Formula	System	Functional	Remark	net N gain per ALD cycle at a substrate temperature of 400 °C [atoms/nm²]	net Ti gain per ALD cycle at a substrate temperature of 400 °C [atoms/nm²]
thermal ALD of TiN on N/Ti-terminated TiN(100) from Ti(CH3)2Cp2, then N2H4	doses: 10 Pa for 2 s then 100 Pa for 10 s, with 5 s purges	a mean-field microkinetic model on RPBE//rev-vdW-DF2 (worse than guessing on published processes)	this model missed its lab check; the model lacks some of a nitride's states, so a lack of growth may be false; the model has no sink for the precursor's carbon, so any that stays limits growth; no growth of TiN; that may be false, as this functional puts deposition too far uphill	0.00	0.00